Computed values

[GGA-PBEsol] NiAgIn (P3m1), (11-20) face, 4.4 Å slab: E_vac − E_F = 4.46 eV
[r²SCAN] HfZrTaSe6, neutral vacancy on the selenium sublattice (V_Se) (next to 1 Hf and 2 Zr) in a sheet, supercell of 27 atoms (remark: doubtful): E_vac − E_F = 5.03 eV